DFT (PBEsol) predicts that ScCu₂GaO₄ (space group P3̄m1) (at a pressure of 6 GPa) has a lowest optical phonon at the zone centre (negative if imaginary) of 39.73 cm⁻¹, a mean electronic relative permittivity of 6.155 and a long-wavelength refractive index (mean over directions) of 2.481.
DFT (PBE) predicts that IrPt3Si4 (space group Pm) has an energy of formation of -0.7 eV per atom.